Simulation summary

Task: estimate the ωB97M-V/SMD//B3LYP-D4 with 12 explicit outer waters result for [Hf(C5H9NO2)(OH)4(H2O)] (solvent: water) (octahedral, singlet, ligand bound by 1 carboxyl O, protonated at amine N; ligand, in any protonation state: L-prolinate).
Answer: Σq_IAO(outer H2O) -0.12 e

Q: What does ωB97M-V/SMD//B3LYP-D4 with 12 explicit outer waters give for aqueous [Hf(C6H4NO2)(OH)5]²⁻ (pentagonal bipyramidal, singlet, ligand bound by 1 carboxyl O and 1 ring N; ligand, in any protonation state: picolinate)?
A: The Σq_IAO(outer H2O) is -0.79 e.